Simulation summary

TiCrSi3C5 (P3m1, #156)
functional: SevenNet-0 (machine-learned potential)
Voigt–Reuss–Hill shear modulus: 63.17 GPa
VRH-averaged elastic modulus E: 169.7 GPa
elastic stiffness coefficient c11: 280.0 GPa
elastic stiffness coefficient c12: 129.1 GPa
elastic stiffness coefficient c13: 124.5 GPa
elastic stiffness coefficient c33: 305.0 GPa

MgZn3S3Se (Amm2, #38), under biaxial strain of -1% in the (001) plane
functional: PET-OMAD-S (machine-learned potential)
volume per atom: 21 Å³/atom

LiAlSe2 (I-42d, #122)
functional: MS-B86bl
volume per atom: 24 Å³/atom

CsLaSSe (R3m)
functional: PET-OMat-S (machine-learned potential)
elastic stiffness coefficient c44: 16.89 GPa
Hill-averaged Poisson ratio: 0.264
longitudinal sound velocity v_l (polycrystalline): 3.544 km s⁻¹
polycrystalline transverse sound velocity: 2.006 km s⁻¹
Θ_D (elastic): 203.2 K

Ba2AuCu2 (R-3m, #166), cell parameters taken from Ba2RhCu2
functional: HSE12
DOS near E_F (about ±0.2 eV): 0.516 states/eV per atom

TiNiCuAl (F-43m, #216), ε_biax = +1% in the (001) plane, all other strains zero
functional: EAM (force field)
total energy per atom referenced to zero strain: 1.589 meV atom⁻¹
mean in-plane stress σ_∥ (positive = tensile): 1.651 GPa

CsAcTeSe (R3m), +1% uniaxial strain along [11-20]
functional: rev-vdW-DF2
calculated energy band gap: 1.9 eV

TiW2NbC4 (Pmm2, #25)
functional: MACE-MPA-0 (machine-learned potential)
frequency of the lowest Γ-point optical mode (negative values denote imaginary frequencies): 51.87 1/cm

Bi2S2Se (R-3m), +0.8% uniaxial strain along [1-100]
functional: PET-OMat-S+D3(BJ) (machine-learned potential)
total energy per atom referenced to zero strain: 0.289 meV atom⁻¹
σ (uniaxial, tension positive): 0.445 GPa

CoPdAs (F-43m)
functional: GGA-PBEsol
formation enthalpy: -0.2 eV atom⁻¹

SrThBr6 (R-3, #148), under biaxial strain of +2% in the (0001) plane
functional: GGA-PBEsol
remark: without LO-TO splitting
top zone-centre optical mode: 186 1/cm

CuAu2InSb2 (P-4m2, #115), cell parameters taken from AgAu2InSb2
functional: GGA-PBEsol
c-axis resistivity scaling figure of merit (ρ_0λ): 17.09 10⁻¹⁶ Ω m²

CsK2Bi (Fm-3m)
functional: DFT-LDA
volume per atom: 38 Å³/atom

CaAu5 (F-43m), on the lattice of SrAu5
functional: r²SCAN
total EPC strength λ: 0.755
300 K electron mean free path: 4.636 nm

Zr3Ir6Fe2Co (C2/m, #12)
functional: r²SCAN
remark: doubtful: it relaxed to a cell whose proportions differ from the given one's by over 8%
formation enthalpy: -0.6 eV atom⁻¹

Ca4SnTe5 (I4/mmm)
functional: GGA-PBEsol
remark: without LO-TO splitting
top zone-centre optical mode: 185 1/cm